Calculated properties

At the HSE06 on r2SCAN geometries level, an O atom (bonded to 1 In, 1 Ga and 1 Zn; 3.86 Å from the defect) at interstitial H (charge -1; as a hydroxyl; nearest metals Zn at 2.3 Å, Zn at 2.4 Å, Ga at 3.0 Å, In at 3.0 Å and Zn at 3.0 Å) in low-density non-crystalline InGaZnO$_4$ (mass density 5.53 g/cm³) (remark: such values missed their lab check; a learned potential made the glass; metals trap two of the electrons, and in HSE06 such forms are almost never as stable as charge +1; includes a lasting rearrangement of the glass) shows a ¹⁷O NMR quadrupolar coupling parameter C_Q of 5.95 MHz.